Task: estimate the MACE-MPA-0 (machine-learned potential) result for Ag₂NaAsO₄ [I-42m, tetragonal].
Answer: elastic modulus C44 10.13 GPa, isotropic Poisson ratio (VRH) 0.400, longitudinal wave velocity of the polycrystalline aggregate 3.868 km/s, speed of sound (shear waves, polycrystal) 1.580 km/s and Θ_D (elastic) 210.7 K